Computed values

Compound; Symmetry; Functional; ρ_calc [g cm⁻³]; Energy relative to the most stable decomposition products [meV/atom]
HgGa2CrCl8; P-4; r2SCAN+U; 3.17; 55